Calculated properties

## Ca2Pd2Si (No. 43), neutral antisite palladium on the calcium sublattice, 30-atom cell, chemical potentials of the pure elements
r2SCAN+SOC results
remark: doubtful: it includes the strain energy of another functional's geometry
defect formation energy: 1.18 eV

## Sn2GeBr6 (P-31m)
vdW-DF2 results
mean electron mass: 0.42 m_e

## MgZn2V2O8 (No. 12)
PBEsol results
remark: doubtful
mean electron mass: 4.97 m_e

## ordered In0.2Ga0.8As0.2Sb0.8 (No. 8), neutral antisite arsenic on the gallium sublattice (site 4 of 4), supercell of 30 atoms
r2SCAN results
mean outward shift of the defect site's first shell of neighbours: 0.103 Å
largest shift of a host atom: 0.206 Å

## ordered PdGe0.5Si0.5 (No. 99)
vdW-DF3-opt1 results
density of states within about 0.4 eV of the Fermi level: 0.277 states/eV per atom

## In6AlSb7 (No. 119), neutral indium-site vacancy (site 3 of 3), 28-atom cell, chemical potentials of the pure elements
PET-OMat-S (machine-learned potential) results
defect formation energy: 2.36 eV

## BaB6 (barium hexaboride) (No. 221), neutral boron-site vacancy, supercell of 28 atoms
HSE06 results
remark: doubtful: the moment doesn't fit the electron count, so bands are partly filled on this k-mesh
theoretical gap between filled and empty levels: 0.000 eV
net spin moment of the cell: 0.750 μB
largest spin moment on one atom: 0.137 μB

## RuIr2Co (I-4m2), Pt substituting for Ru, 12.5% Pt
r2SCAN results
remark: doubtful: the cells may be in different spin or electronic states, so their differences needn't come from the stated change
density of states within about 0.4 eV of the Fermi level: 0.952 states/eV per atom

## ThPbBr6 (P-31c)
PBEsol results
highest zone-centre vibration of the computed cell: 206.6 cm⁻¹
hole mass (harmonic mean over directions): 0.607 m_e

## RuRh8 (No. 139)
WC results
density of states within about 0.2 eV of the Fermi level: 1.130 states/eV per atom

## β-magnesium molybdate, antimony replacing molybdenum (site 2 of 2), substituted fraction x = 1/4
HSE06 results
remark: doubtful: it includes the strain energy of another functional's geometry
substitution energy: 6.30 eV

## RaCd2Sb2 (No. 164), (10-11) surface, 11.1 Å thick film
HSE06 results
surface energy: 0.27 J/m2

## VNi (No. 62), cobalt replacing nickel (11-fold site), substituted fraction x = 1/16
r2SCAN results
lattice constant a: 9.552 Å
lattice constant b: 3.936 Å
lattice constant c: 4.995 Å
mean distance from the doped site to its 11 nearest neighbours: 2.509 Å
change in volume per atom: -0.138 %

## Be2ZnTe3 (Cc), Cu substituting for Zn, 1 in 6
HSE06 results
remark: doubtful: it includes the strain energy of another functional's geometry
substitution energy: 1.49 eV

## Pt8Ge (No. 139), (100) surface, 8.3 Å thick film
PBEsol results
surface energy: 1.94 J/m2

## MnV2ZrO6 (No. 146), nickel replacing vanadium (site 1 of 2), substituted fraction x = 1/8
r2SCAN results
net spin moment of the cell: 5 μB
largest spin moment on one atom: 4.266 μB